Calculated properties

We ran DFT (r2SCAN) on chalcopyrite ZnGeAs2 (I-42d) (+3.6% biaxial strain in the (001) plane) and found that its ΔE vs. the undeformed cell is 18.87 meV atom⁻¹ and its average in-plane stress (σxx + σyy)/2 (tensile > 0) is 3.546 GPa.
We ran rev-vdW-DF2 on cinnabar (HgS) (P3221, no. 154) (+2% biaxial strain in the (0001) plane) and found that its ΔE vs. the undeformed cell is 1.809 meV atom⁻¹ and its average in-plane stress (σxx + σyy)/2 (tensile > 0) is 0.567 GPa.
When D0a NbNi3 (-1.6% biaxial strain in the (010) plane) is calculated with PET-OMat-S (machine-learned potential), the ΔE vs. the undeformed cell is 7.985 meV atom⁻¹ and the average in-plane stress (σxx + σyy)/2 (tensile > 0) is -6.497 GPa.
When B2 Ba3 O12 Ti3 (P-62m, no. 189) (+1.6% biaxial strain in the (0001) plane) is calculated with DFT (PBEsol), the ΔE vs. the undeformed cell is 5.310 meV atom⁻¹ and the average in-plane stress (σxx + σyy)/2 (tensile > 0) is 4.066 GPa.
We ran r2SCAN+D3(BJ)-ATM on As4 Mg1 Sn2 Zn1 (I-4, no. 82) (+2% biaxial strain in the (100) plane) and found that its ΔE vs. the undeformed cell is 5.003 meV atom⁻¹ and its average in-plane stress (σxx + σyy)/2 (tensile > 0) is 1.504 GPa.
When Hf1 O2 (Pmn21, no. 31) (+2.25% shear strain between [100] and [010]) is calculated with DFT (PBEsol), the ΔE vs. the undeformed cell is 1.602 meV atom⁻¹ and the shear stress component is 2.061 GPa.
We ran PET-MAD-S 1.6 (machine-learned potential) on Ca2ThS4 (Cmmm) (-3% uniaxial strain along [001]) and found that its ΔE vs. the undeformed cell is 8.168 meV atom⁻¹ and its uniaxial stress (tension positive) is -3.242 GPa.
We ran CHGNet 0.3.0 (machine-learned potential) on H6 Mn1 Na3 (R-3, no. 148) (-1.2% biaxial strain in the (11-20) plane) and found that its ΔE vs. the undeformed cell is -0.158 meV atom⁻¹ and its average in-plane stress (σxx + σyy)/2 (tensile > 0) is -0.703 GPa.
When Hf1 O4 Sr2 (Pbam, no. 55) (+1.5% biaxial strain in the (001) plane) is calculated with vdW-DF3-opt1, the ΔE vs. the undeformed cell is 4.857 meV atom⁻¹ and the average in-plane stress (σxx + σyy)/2 (tensile > 0) is 3.612 GPa.
We ran DFT (r2SCAN) on rh-In2O3 (+1.5% biaxial strain in the (11-20) plane) and found that its ΔE vs. the undeformed cell is 4.390 meV atom⁻¹ and its average in-plane stress (σxx + σyy)/2 (tensile > 0) is 3.607 GPa.
When Zn2STe (R3m) (+1.8% shear strain between [0001] and [1-100]) is calculated with DFT (PBEsol), the ΔE vs. the undeformed cell is 0.562 meV atom⁻¹ and the shear stress component is 0.429 GPa.
When In4SnO8 (C2/m) (-1.6% uniaxial strain along [001]) is calculated with DFT (PBEsol), the ΔE vs. the undeformed cell is 1.012 meV atom⁻¹ and the uniaxial stress (tension positive) is -1.319 GPa.